monoclinic HfO2, N_i–Ti_Hf pair, charge 0, spin 1/2, about C1 symmetry, nucleus: O with 1 Ti at 1.94 Å and 2 Hf at 2.05 to 2.11 Å, 2.94 Å from the atom with the most spin | r²SCAN on HSE06 geometries (remark: this charge is never the stable one) | Voronoi spin population of the atom: 0.017 electrons